Computed values

formula  space group  functional  result
osmium(IV) sulfide  P4₂/mnm, no. 136  r2SCAN  D(E) averaged from about 0.2 eV below to about 0.2 eV above EF 0.255 states/eV per atom
antifluorite lithium sulphide  Fm-3m, no. 225  PBEsol  calculated lowest direct band-gap energy E_dir 4.223 eV